Simulation summary

formula, symmetry, case, functional, result, observed
Zr₂TiBi₃, No. 194, -, r2SCAN, bulk modulus 84 GPa, -
CrFe₃B₂, No. 42, -, PBEsol, energy of formation -0.35 eV/atom, -
CsAu3O4, C2/m, -, r2SCAN, energy of formation -0.47 eV/atom, -
CaPbF₆, No. 225, -, r2SCAN0, calculated least direct gap 7.62 eV; density 3.81 g/cm³; energy above competing phases -11 meV/atom, -
NbFeSi, Pnma, -, PBEsol, net moment 0.00 μB/atom, -
Cr₂S₃, No. 60, -, PBE, density 4.02 g/cm³; energy above competing phases 62 meV/atom; cohesive energy 4.15 eV/atom, "Cr2S3 (phase not stated): density 3.77 g/cm³ (292 K), cohesive energy 4.05 eV per atom (heats of formation)"
CuOsO₄, No. 13, -, r2SCAN, density 8.40 g/cm³; energy above competing phases 13 meV/atom; cohesive energy 4.86 eV/atom; states at Fermi level 0.31 per eV per atom, -
LiSrC₂N, No. 1, without spin polarization, r2SCAN, volume 14.5 Å³/atom, -